Calculated properties

When Hg2OsF8 (#2) is calculated with r2SCAN, the field gradient Vzz (Hg) is 21.6 ×10²¹ V/m², the field gradient's asymmetry (Hg) is 0.40, the quadrupole coupling size (Hg) is 202 MHz, the highest NQR line (Hg) is 104 MHz, the field gradient Vzz (Os) is 17.3 ×10²¹ V/m² and the field gradient's asymmetry (Os) is 0.56.

When La4RuPt (#15) is calculated with r2SCAN, the field gradient Vzz (Pt) is -12.9 ×10²¹ V/m² and the field gradient's asymmetry (Pt) is 0.59.

When CsCeAuS3 (#11) is calculated with r2SCAN+rVV10, the field gradient Vzz (Au) is -27.3 ×10²¹ V/m² and the field gradient's asymmetry (Au) is 0.32.

When LaYAu (#129) is calculated with r2SCAN, the field gradient Vzz (La) is -0.23 ×10²¹ V/m², the quadrupole coupling size (La) is 1.16 MHz and the highest NQR line (La) is 0.248 MHz.

We ran r2SCAN+rVV10 on Ba5Au2N2 (C2/m) and found that its field gradient Vzz (Au) is -11.7 ×10²¹ V/m², its field gradient's asymmetry (Au) is 0.20, its quadrupole coupling size (Au) is 154 MHz and its highest NQR line (Au) is 77.7 MHz.

We ran r2SCAN+rVV10 on BaHgPaCl6 (#163) and found that its field gradient Vzz (Hg) is 1.57 ×10²¹ V/m² and its field gradient's asymmetry (Hg) is 0.00.

When SrZrTaIr2 (#119) is calculated with r2SCAN, the field gradient Vzz (Ir) is -24.7 ×10²¹ V/m², the field gradient's asymmetry (Ir) is 0.43, the quadrupole coupling size (Ir) is 487 MHz and the highest NQR line (Ir) is 251 MHz.

We ran r2SCAN on AcOsAl4Si2 (P4/mmm) and found that its field gradient Vzz (Si) is 1.64 ×10²¹ V/m².

We ran r2SCAN on Ba3AuAl4 (#59) and found that its field gradient Vzz (Au) is -38.5 ×10²¹ V/m², its field gradient's asymmetry (Au) is 0.57, its quadrupole coupling size (Au) is 509 MHz and its highest NQR line (Au) is 268 MHz.

We ran r2SCAN on Y8CuGa2 (#12) and found that its field gradient Vzz (Cu) is 0.69 ×10²¹ V/m², its field gradient's asymmetry (Cu) is 0.57, its quadrupole coupling size (Cu) is 3.68 MHz, its highest NQR line (Cu) is 1.94 MHz, its field gradient Vzz (Ga) is 3.00 ×10²¹ V/m² and its field gradient's asymmetry (Ga) is 0.51.

We ran r2SCAN on Sc3Ir4Si4 (Immm) and found that its field gradient Vzz (Ir) is -23.4 ×10²¹ V/m², its field gradient's asymmetry (Ir) is 0.46, its quadrupole coupling size (Ir) is 461 MHz and its highest NQR line (Ir) is 238 MHz.

When SrPt3Bi3 (#176) is calculated with r2SCAN+rVV10, the field gradient Vzz (Pt) is 23.9 ×10²¹ V/m² and the field gradient's asymmetry (Pt) is 0.70.

When Rh8Ir (#139) is calculated with r2SCAN, the field gradient Vzz (Ir) is 0.50 ×10²¹ V/m², the field gradient's asymmetry (Ir) is 0.00, the quadrupole coupling size (Ir) is 9.89 MHz and the highest NQR line (Ir) is 4.95 MHz.

When Ba2Pd6AuB (#166) is calculated with r2SCAN, the field gradient Vzz (B) is 0.11 ×10²¹ V/m², the quadrupole coupling size (B) is 0.105 MHz and the highest NQR line (B) is 0.053 MHz.

We ran r2SCAN on Fe3Rh3Pt2 (#47) and found that its field gradient Vzz (Pt) is -5.39 ×10²¹ V/m² and its field gradient's asymmetry (Pt) is 0.70.

When Zr3IrGa3 (#63) is calculated with r2SCAN, the field gradient Vzz (Ir) is -12.0 ×10²¹ V/m², the field gradient's asymmetry (Ir) is 0.36, the quadrupole coupling size (Ir) is 237 MHz and the highest NQR line (Ir) is 121 MHz.

When NaAg2IrCl8 (#10) is calculated with r2SCAN+rVV10, the field gradient Vzz (Ir) is 7.47 ×10²¹ V/m², the field gradient's asymmetry (Ir) is 0.10, the quadrupole coupling size (Ir) is 147 MHz and the highest NQR line (Ir) is 73.8 MHz.

We ran r2SCAN on SrAuIn2 (Cmcm) and found that its field gradient Vzz (Au) is -6.65 ×10²¹ V/m² and its field gradient's asymmetry (Au) is 0.11.

We ran r2SCAN+rVV10 on ordered GeTe0.5Se0.5 (#6) and found that its field gradient Vzz (Te) is -2.48 ×10²¹ V/m² and its field gradient's asymmetry (Te) is 0.87.

We ran r2SCAN on Sc2RuPt3Si4 (#115) and found that its field gradient Vzz (Ru) is 0.80 ×10²¹ V/m².

We ran r2SCAN on LaPtSnSi (#11) and found that its field gradient Vzz (Pt) is 6.47 ×10²¹ V/m² and its field gradient's asymmetry (Pt) is 0.20.

When La4Ir2Pd (#12) is calculated with r2SCAN, the field gradient Vzz (Ir) is -22.9 ×10²¹ V/m², the field gradient's asymmetry (Ir) is 0.20, the quadrupole coupling size (Ir) is 452 MHz and the highest NQR line (Ir) is 228 MHz.

When HfRh2Ir (#123) is calculated with r2SCAN, the field gradient Vzz (Hf) is 4.00 ×10²¹ V/m², the quadrupole coupling size (Hf) is 326 MHz and the highest NQR line (Hf) is 69.8 MHz.

When Mg3PtGa3Si2 (#189) is calculated with r2SCAN, the field gradient Vzz (Pt) is 12.5 ×10²¹ V/m² and the field gradient's asymmetry (Pt) is 0.00.

We ran r2SCAN on MgAu3Zn3 (#148) and found that its field gradient Vzz (Au) is 17.4 ×10²¹ V/m² and its field gradient's asymmetry (Au) is 0.38.

When La3Ir2Ga2 (#57) is calculated with r2SCAN, the field gradient Vzz (Ir) is 39.7 ×10²¹ V/m², the field gradient's asymmetry (Ir) is 0.26, the quadrupole coupling size (Ir) is 784 MHz and the highest NQR line (Ir) is 396 MHz.

When YScAu2 (P4/mmm) is calculated with r2SCAN, the field gradient Vzz (Au) is -7.91 ×10²¹ V/m², the field gradient's asymmetry (Au) is 0.00, the quadrupole coupling size (Au) is 105 MHz and the highest NQR line (Au) is 52.3 MHz.

We ran r2SCAN+U on FeCrIrO6 (#163) and found that its field gradient Vzz (Ir) is 1.92 ×10²¹ V/m², its field gradient's asymmetry (Ir) is 0.00, its quadrupole coupling size (Ir) is 37.9 MHz and its highest NQR line (Ir) is 19.0 MHz.

When Mn2IrTe6 (P-31m) is calculated with r2SCAN+rVV10, the field gradient Vzz (Ir) is 3.69 ×10²¹ V/m² and the field gradient's asymmetry (Ir) is 0.00.

We ran r2SCAN on Y2Cu3AuGe4 (#115) and found that its field gradient Vzz (Au) is -4.85 ×10²¹ V/m², its field gradient's asymmetry (Au) is 0.00, its quadrupole coupling size (Au) is 64.2 MHz and its highest NQR line (Au) is 32.1 MHz.

We ran r2SCAN+rVV10 on YHgTc2O8 (#164) and found that its field gradient Vzz (Tc) is 0.09 ×10²¹ V/m², its quadrupole coupling size (Tc) is 0.267 MHz and its highest NQR line (Tc) is 0.045 MHz.

We ran r2SCAN on LaNb2Ir2 (#139) and found that its field gradient Vzz (Ir) is -22.1 ×10²¹ V/m², its field gradient's asymmetry (Ir) is 0.00, its quadrupole coupling size (Ir) is 435 MHz and its highest NQR line (Ir) is 218 MHz.